Simulation summary

Calculations on rock-salt CTa (-1.5% biaxial strain in the (110) plane) with DFT-HSE06 yield a computed band gap of 0.00 eV.

Calculations on Ba3S4Sn [No. 25] with DFT-HSE06 yield a bulk modulus of 41 GPa.

With mBJ, we obtain for GeC2Si5 [I-4] a computed band gap of 1.20 eV.

Calculations on InGa5NPAs4 [Pmm2] with DFT-PBEsol yield a formation energy of -0.26 eV/atom.